Calculated properties

formula & space group & case & method & remark & ΔE$_{sub}$ [eV] \\
\hline
BaLa$_{5}$Sb$_{6}$ & #12 & hafnium on the lanthanum site (site 3 of 3), 1 in 15 & r2SCAN+SOC & doubtful: it includes the strain energy of another functional's geometry & 1.82 \\
mitrofanovite Pt$_{3}$Te$_{4}$ & - & iodine on the tellurium site (site 2 of 2), 1 in 16 & HSE06+D3(BJ) & doubtful: it includes the strain energy of another functional's geometry & 0.48 \\
Ir$_{3}$Co & #12 & platinum on the iridium site (next to 3 Co and 9 Ir), 1 in 27 & PET-OMat-S (machine-learned potential) & - & 0.04 \\
LT-TiPtGe & - & yttrium on the platinum site, 1 in 8 & PET-OMat-S+D3(BJ) (machine-learned potential) & - & 5.80 \\
PtPdTe$_{2}$Se$_{2}$ & #14 & chlorine on the selenium site, 1 in 8 & optB88-vdW & doubtful: it includes the strain energy of another functional's geometry & -0.50 \\
Ca3TlN & Pm-3m & Pb substituting for Ca, 1 in 24 & DFT-LDA & doubtful: it includes the strain energy of another functional's geometry & 1.21 \\
Ca$_{3}$Ru$_{4}$Ge$_{4}$ & #217 & gallium on the germanium site, 1 in 12 & DFT-LDA & doubtful: it includes the strain energy of another functional's geometry & 0.56 \\
Ge$_{3}$AsP$_{2}$ & #12 & antimony on the germanium site (next to 1 Ge and 3 P), 1 in 18 & rVV10 & doubtful & 1.05 \\
moissanite-6H (silicon carbide) & - & chromium on the silicon site (site 3 of 3), 1 in 24 & optB88-vdW & doubtful: it includes the strain energy of another functional's geometry & 2.52 \\
CdSn$_{7}$O$_{8}$ & #99 & gold on the tin site (site 1 of 7), 1 in 14 & r2SCAN+rVV10 & doubtful: the cells may differ in a second way, such as a distortion that only some of them made, so their differences needn't come from the stated change & 1.44 \\
TaVAl$_{6}$ & #123 & titanium on the tantalum site, 1 in 4 & GGA-PBEsol & - & -0.42 \\
calcium tungsten oxide & #15 & tantalum on the calcium site, 1 in 4 & AM05 & doubtful: it includes the strain energy of another functional's geometry & 4.84 \\
MnRh2In & Fm-3m & Pb substituting for In, 1 in 8 & r²SCAN & not the ground state & 0.63 \\
Ba$_{3}$Ga$_{5}$ & #194 & strontium on the barium site (18-fold site), 1 in 12 & GGA-PBEsol & - & 0.25 \\
La$_{2}$Ir$_{3}$PdAl$_{4}$ & #115 & platinum on the palladium site, 1 in 4 & TM & doubtful: it includes the strain energy of another functional's geometry & -0.53 \\
TaMo$_{3}$Se$_{7}$Te & #1 & antimony on the selenium site (site 1 of 7), 1 in 14 & HSE06+D3(BJ) & doubtful: it includes the strain energy of another functional's geometry & 2.05 \\
YHfGe & #129 & titanium on the hafnium site, 1 in 8 & GGA-PBEsol & - & -0.09 \\
La$_{2}$Ir$_{3}$AgSb$_{4}$ & #115 & indium on the iridium site (4-fold site), 1 in 12 & MACE-MPA-0 (machine-learned potential) & - & 0.05 \\
La$_{8}$Rh$_{5}$Ag & #82 & iridium on the rhodium site (site 2 of 2), 1 in 10 & r²SCAN & - & -0.12 \\
MnPd$_{6}$Bi & #123 & platinum on the palladium site (next to 2 Bi, 2 Mn and 8 Pd), 1 in 24 & MACE-MPA-0 (machine-learned potential) & - & 0.05 \\
Ca2Au3InAl4 & P-4m2 & Hg substituting for In, 1 in 4 & r2SCAN+SOC & - & -0.03 \\
Li2SnGeS4 & Cm & Sb substituting for Ge, 1 in 4 & r2SCAN+rVV10 & - & 1.87 \\
Zr$_{5}$Al$_{2}$Sn & #69 & hafnium on the zirconium site (14-fold site), 1 in 20 & r2SCAN-L & doubtful: it includes the strain energy of another functional's geometry & 0.14 \\
Cs$_{2}$CdS$_{2}$ & #72 & zinc on the cadmium site, 1 in 6 & r²SCAN & - & -0.23 \\